Computed values

amorphous InGaZnO4 of low density (4.75 g/cm³), O atom (neighbours Ga at 1.82 Å (which has 4 O), In at 2.14 Å (4 O), In at 2.15 Å (5 O); 2.72 Å from the defect) at an O vacancy (charge +1; the missing O was bonded to 1 In, 1 Ga and 1 Zn; nearest metals In at 1.7 Å, Zn at 1.9 Å, Ga at 2.7 Å, Zn at 2.9 Å and Zn at 3.6 Å) | HSE06 on r2SCAN geometries (remark: a learned potential made the glass; this form is never the stable one in HSE06) | net s spin on the atom (in its PAW sphere) 0.012 electrons | net p spin on the atom (in its PAW sphere) 0.055 electrons
polar Pca2₁ phase of ZrO2 with 6.25 cat.% Ga and compensating vacancies on 1.56% of O sites, (001) film, -3% biaxial strain, Zr30Ga2O63 SQS cell, single domain, axis 1 = long axis, axis 3 ∥ P (fluorite reference) | PBEsol (remark: not checked against measurements) | piezoelectric constant e31 0.49 C/m² | piezoelectric constant e32 -2.09 C/m² | piezoelectric constant e15 0.17 C/m² | piezoelectric constant e24 1.16 C/m²
pair of neutral Cu and Nb atoms in vacuum, lowest electronic state found, relative to the separated-atom limit | scalar-relativistic CCSD(T) (remark: not checked against measurements) | interaction energy (2 Å apart) -0.557 eV | interaction energy (2.2 Å apart) -1.494 eV
amorphous Al2O3 with 7.2 OH per nm², reaction [C5H7O2]* + MoO2Cl2 → Cl* + [C5H7O2]MoO2Cl* at a full inhibitor layer of acetylacetone (enol) (bound by Hacac + OH* → C5H7O2* + H2O; 3.6 per nm²), less one molecule per cell,, 1.11 nm² cell, gas at 10 Pa | transition-state theory on HSE06-D3(BJ)//r2SCAN+rVV10 (remark: not checked against measurements; a surface atom is drawn up, over an unknown barrier; from a constrained structure, not a true saddle; one patch of a glass that a learned potential made; the slab has a lower form; the top may be a constrained point on the way into the layer; with estimated vibrations) | log10 of the rate constant of the reaction from the adsorbed state in s⁻¹ (400 °C) 7.7
wurtzite GaN co-doped with Be (25% of cation sites) and Sn (25% of cation sites), zero stress, one Ga24Be12Sn12N48 special quasirandom structure (SQS) | r2SCAN (remark: not checked against measurements) | lattice constant a 3.184 Å | lattice constant c 5.145 Å
SiMe3(NEt2) adsorbed on bare Mo(110), adsorbed without dissociation, 0.89/nm² | vdW-DF2 (remark: the same calculation in r2SCAN+rVV10 missed its lab check) | adsorption energy (negative if bound) -0.58 eV
fluorinated β-Ga2O3(010) with 11.6 F/nm², ligand transfer F* + SiCl4 → Cl* + SiFCl3, which hands Cl to a top Ga atom (originally bonded to 3 F and 2 O; already with 1 Cl in place of as many F), surface unit cell of 1.37 nm² | ωB97M-V//r2SCAN+rVV10 (remark: r2SCAN+rVV10 missed its lab check on barriers; a lower path may exist; the surface is metastable, as it has a lower form) | activation barrier (from the adsorbed state) 1.43 eV | transition-state energy (relative to the separated reactants) 0.73 eV | reverse barrier (from the adsorbed products) 1.92 eV | overall barrier (largest rise from any state to a later one, desorption included) 1.43 eV
hydroxylated m-ZrO2(-111) slab with 4.5 bridge-bonded OH per nm² of surface, surface Zr atom (bonded to 7 O; 1.6 Å below the adsorbate-free surface's top heavy atom) beside reacted H2O2 (split into HO2 (on Zr) and H (on O)), adsorbed at a surface density of 0.75 × 10¹⁴ per cm² | r2SCAN ΔSCF on r2SCAN+rVV10 geometries (remark: its lab check passed, but had no case like this; its calibration, in a metal, may not carry over; other products may be lower; less sure for a transition metal in a compound) | core-level Zr 3d5/2 binding energy (from the vacuum level of the adsorbate-free surface, calibrated to one measured line) 185.91 eV
bare TiN(100) vs. a-SiO2, σ(OH) = 4.1 nm⁻², initial uptake of tricarbonyl(trimethylenemethane)ruthenium after the inhibitor ethanol (100 Pa; a full layer wherever it stays), precursor supplied at 10 Pa | transition-state theory on rev-vdW-DF2//r2SCAN+rVV10 (no better than guessing on published processes) (remark: this method missed its lab check on sticking probabilities; first steps on ideal surfaces, not a film's selectivity; one patch of a glass that a learned potential made; the reference surface relaxed to a lower form; the slab has a lower form; this approach missed its lab check on selectivity; uptake on TiN(100) may be too low) | log10 of the uptake rate on TiN(100) over that on SiO2 (150 °C) -23.7
gaseous PtF4⁺, quartet, cation of: platinum tetrafluoride | ωB97X-D3(BJ) | Hirshfeld charge on the Pt atom 1.15 e | Hirshfeld charge on each F atom -0.04 e | Hirshfeld spin population on the Pt atom 1.58 | Hirshfeld spin population on each F atom 0.35
Cu(111) with adsorbed CH3N(CH2)CHC(CH2)O | rev-vdW-DF2 | net Bader charge on the adsorbate -0.52 e | work function change on adsorption (one adsorbate per 0.9 nm²) -1.01 eV | highest harmonic wavenumber of the adsorbate 3105 cm-1
vapor-phase ligand metathesis of Al(CH3)2Cl with BH3 giving AlH(CH3)2 and BH2Cl | collision-limit rate theory on PW6B95-D3(BJ)//ωB97X-D3(BJ) (remark: not checked against measurements; no saddle was found, and the real rate may be far lower) | log10 of an upper bound on the rate constant in cm³ molecule⁻¹ s⁻¹ (100 °C, high-pressure limit) -18.5 | log10 of an upper bound on the rate constant in cm³ molecule⁻¹ s⁻¹ (200 °C, high-pressure limit) -16.4 | log10 of an upper bound on the rate constant in cm³ molecule⁻¹ s⁻¹ (300 °C, high-pressure limit) -15.0 | log10 of an upper bound on the rate constant in cm³ molecule⁻¹ s⁻¹ (400 °C, high-pressure limit) -14.0
transition state of the gas-phase reaction Ru(dmbd)(CO)2 + Si(NH2)(OSiH3)3 → RuH(NHSi(OSiH3)3)(dmbd)(CO)2, singlet path; second reactant: a molecular model of an amino group on oxide; surface modeled: silicon oxynitride; dmbd: 2,3-dimethylbutadiene | ωB97X-D3(BJ) | magnitude of the imaginary frequency 1094 cm-1 | total Hirshfeld charge on the first reactant's atoms 0.28 e
bare TiN(100), O atom (in C8H10O2Ru; bonded to C, and to Ti of the surface; O-C 1.19 Å, O-surface Ti 2.24 Å) of the adsorbed product of the step Ru(dmbd)(CO)3 → Ru(dmbd)(CO)2* + CO* (dmbd = 2,3-dimethylbutadiene), coverage 0.86 per nm² | RPBE ΔSCF on r2SCAN+rVV10 geometries (remark: not checked against measurements; the product may have lower forms) | core-level O 1s binding-energy shift (relative to O bonded to C in gaseous Ru(dmbd)(CO)3, after adding the adsorbate-free surface's work function) -3.53 eV
Si(001)-(2×1)-H surface with the in-plane lattice strained +1.5% from its unstrained value, reaction H* + H* → H2(g) (recombinative desorption) at neighbouring atoms of two dimers in one row (Si-H and Si-H), surface cell area 2.44 nm² | r2SCAN+rVV10 | zero-point correction to the activation barrier -0.10 eV | zero-point correction to the reaction energy (to the separated products) -0.16 eV
cubic Pt [Fm-3m], F bound to a monovacancy, F coordinated by 12 Pt, vacancy formation energy included, F referenced to gas-phase F2 | r2SCAN+rVV10 on rescaled r2SCAN geometries (remark: not checked against measurements; run without spin, though r2SCAN would give the crystal moments) | solution energy (without zero-point energy) 0.25 eV | solution energy (with zero-point energy from r2SCAN) 0.24 eV
the gas-phase dissociation Ir(PF3)2 → Ir(PF3) + PF3 | ωB97M-V//ωB97X-D3(BJ) (remark: not checked against measurements) | bond dissociation energy at 0 K 1.35 eV
pair of neutral K and Nb atoms in vacuum, vs. Ecm, classical scattering on the repulsive part of V(r), lowest state found | scalar-relativistic MP2 (remark: not checked against measurements; less sure, as one determinant describes the pair poorly) | momentum-transfer cross section (at 100 eV) 4.15 Å² | momentum-transfer cross section (at 300 eV) 2.49 Å² | momentum-transfer cross section (at 1000 eV) 1.28 Å² | momentum-transfer cross section (at 3000 eV) 0.615 Å²
gas-phase dissociative electron attachment e⁻ + Zr(OMe)2 → Zr(OMe)⁻ + OCH3 | ωB97M-V//ωB97X-D3(BJ) (remark: not checked against measurements; a ground state's spin is unsure; spin-contaminated) | thermochemical threshold energy at 0 K 4.51 eV
gas-phase dissociative ionization e⁻ + ZnEt(OEt) → ZnEt + OEt⁺ (rearranged) + 2 e⁻ | B2GP-PLYP-D3(BJ)//ωB97X-D3(BJ) (remark: not checked against measurements) | thermochemical threshold energy at 0 K 9.97 eV
hafnon (HfSiO4), H in an interstitial position (H(i)), in the most stable geometry along its diffusion pathway | PBEsol (remark: not checked against measurements) | relaxation volume (charge -1, Fermi level at the valence band top) 2.9 Å³ | relaxation volume (charge -1, Fermi level at the conduction band bottom) -0.8 Å³
Hf0.5Zr0.5O2 with the monoclinic P21/c structure, Fe acceptors on 12.5% of the cation sublattice, O-site vacancies (3.12%) providing charge compensation, zero stress, one Hf14Zr14Fe4O62 special quasirandom structure (SQS) | LDA (remark: not checked against measurements) | energy relative to the polar Pca21 phase -41.0 meV per formula unit
B-doped wurtzite GaN with B on 16.7% of cation sites, (0001) film, εxx = εyy = -1%, single SQS cell (Ga40B8N48), single ferroelectric domain | r2SCAN+rVV10 (remark: not checked against measurements; functionals disagree widely) | piezoelectric constant e33 -0.04 C/m²
aqueous cleavage of the Si-N bond of SiH(NH2)2-NHSiH3 (a cluster model of hydrogen-rich nitride or polysilazane) by F⁻, 3 additional explicit water molecules, 1 M etchant, associative mechanism | ωB97M-V/SMD//B3LYP-D4 (remark: this method missed its lab check; ωB97M-V's Si-N barriers are far below those from measured etch rates) | gas-phase electronic part of the Gibbs energy barrier at 25 °C -25.9 kJ/mol | continuum solvation part of the Gibbs energy barrier at 25 °C 33.3 kJ/mol | zero-point part of the Gibbs energy barrier at 25 °C 5.8 kJ/mol | thermal enthalpy part of the Gibbs energy barrier at 25 °C -2.2 kJ/mol | entropic (-TΔS) part of the Gibbs energy barrier at 25 °C 58.1 kJ/mol